First-principles data

Calculations on monoclinic intermetallic Hf2Bi [C2/m] with r2SCAN+D4 yield a bulk modulus K of 105 GPa.
Calculations on KNaCdO2 [C2/c] with r²SCAN yield a bulk modulus K of 53 GPa.
Calculations on Mo3Mn3B4 [Amm2] with r²SCAN yield a bulk modulus K of 250 GPa.
Calculations on Cu3TaTe4 [P-43m] with r2SCAN+rVV10 yield a bulk modulus K of 38 GPa.
With r²SCAN, we obtain for RhRuO4 [Cmmm] a bulk modulus K of 271 GPa.
With r2SCAN+rVV10, we obtain for Ca3TeO6 [P21/c] a bulk modulus K of 130 GPa.
With r2SCAN+rVV10, we obtain for rhombohedral magnesium aluminum selenide (Mg3Al2Se6) [R3] a bulk modulus K of 37 GPa.
Calculations on tetragonal chromium beryllium boride (Cr5BeB4) [P4/m] with r²SCAN yield a bulk modulus K of 298 GPa.
Calculations on cubic sodium tin oxide (Na2Sn2O3) [I213] with r2SCAN+rVV10 yield a bulk modulus K of 37 GPa.
With r²SCAN, we obtain for cubic intermetallic PdIn2 [Fm-3m] a bulk modulus K of 90 GPa.
With r2SCAN+rVV10, we obtain for monoclinic cesium magnesium telluride (Cs2Mg2Te3) [C2/m] a bulk modulus K of 20 GPa.
Calculations on tetragonal thorium ruthenium silicide (ThRuSi3) [I4mm] with r²SCAN yield a bulk modulus K of 136 GPa.
With r²SCAN, we obtain for rhombohedral Al2CS [R-3m] a bulk modulus K of 43 GPa.
With r2SCAN+rVV10, we obtain for YInO3 [P63/mmc] a bulk modulus K of 163 GPa.
Calculations on trigonal lead titanium oxide (PbTi2O6) [P-31m] with r²SCAN yield a bulk modulus K of 184 GPa.
Calculations on tetragonal vanadium telluride (V3Te2) [I4/mmm] with r²SCAN yield a bulk modulus K of 37 GPa.